DFT results

At the r2SCAN+rVV10 level, the reaction H* + H* → H2(g) (recombinative desorption) at the two atoms of the upper terrace's last dimer (Si-H and Si-H) on otherwise clean Si(001)-(2×1) with rebonded SB step edges (4.73 nm² slab cell) (remark: this method missed its lab check on barriers; the steps were kept buckled, though a level form with spins is lower in some methods) shows an activation barrier of 2.44 eV and a reverse barrier (from the adsorbed products) of 0.50 eV.
At the r2SCAN ΔSCF level, a Ga atom (neighbours O at 1.82, 1.83 and 1.86 Å; H at 1.62 Å; nearest metal Ga at 3.06 Å; 1.62 Å from the defect) at an O vacancy holding two H (charge +2; as one H on metal and a hydroxyl; the missing O was bonded to 2 In and 1 Ga; nearest metals Ga at 1.8 Å, In at 2.3 Å, In at 2.4 Å, Ga at 3.2 Å and In at 3.4 Å) in amorphous InGaZnO₄ with a low mass density of 5.24 g cm⁻³ (remark: not checked against measurements; a learned potential made the glass; without the cell's charged background, about 0.2 eV higher per unit of positive charge) shows a core-level Ga 2p binding-energy shift (relative to its element's mean in the defect-free film) of 0.44 eV.
According to PBEsol ΔSCF on r2SCAN+rVV10 geometries, a C atom (in C7H20NSi, which has no bond to the surface; bonded to 3 H and Si; one of 3 alike) of reacted SiMe3(NEt2) (turned into C7H20NSi (with H from the slab, with no bond to the surface)) on am-SiO₂ with a surface OH concentration of 4.1 per nm² (coverage 0.69 × 10¹⁴ cm⁻²) (remark: its lab check passed, but had no case like this; one small patch, and a learned potential made the glass; the surface is metastable, as it has a lower form; other products may be lower) has a core-level C 1s binding energy (from the vacuum level of the adsorbate-free surface, calibrated to one measured line) of 290.03 eV.
At the HSE06 ΔSCF on r2SCAN+rVV10 geometries level, a Cl atom (in ClF, which has no bond to the surface; bonded to F) of reacted ClF3 (split into ClF2 (on Hf) and F (on Hf)) on surface-hydroxylated m-HfO₂(-111) (2.3 OH_t and 2.3 OH_br per nm²) (coverage 0.76 × 10¹⁴ cm⁻²) (remark: not checked against measurements; other products may be lower; less sure, as electrons probably drifted into a level that the hole pulls down) shows a core-level Cl 2p3/2 binding-energy shift (relative to Cl bonded to 3 F in gaseous ClF3) of -6.98 eV.